Task: estimate the r2SCAN on HSE06 geometries result for a S_O-Ti_Hf pair in monoclinic HfO2 (P21/c) (charge -2, spin 1, on the O site with 3 Hf at a mean 2.08 Å, about C1 symmetry, nucleus: Hf with 6 O at 2.02 to 2.29 Å and 1 S at 2.51 Å, 3.46 Å from the atom with the most spin) (remark: hardly checked against measurements for such a metal; the isotropic part lacks core polarization).
Answer: A_iso(¹⁷⁷Hf) 9.75 MHz and axial part (A∥ − A_iso)/2 of the ¹⁷⁷Hf hyperfine tensor 0.29 MHz